DFT results

## Au5PdCa6 [Cmmm, no. 65], (010)-oriented surface, 15.1 Å thin film
DFT (r2SCAN) results
electron work function: 2.86 eV